Simulation summary

GGA-PBE gives RuPt2Ni3Si3 (Amm2, no. 38) a density of states within about 0.2 eV of the Fermi level of 0.458 states/eV per atom.

HSE06@PBE predicts that MgCd2ZnSe4 (Amm2, no. 38) has a calculated smallest direct gap of 1.973 eV.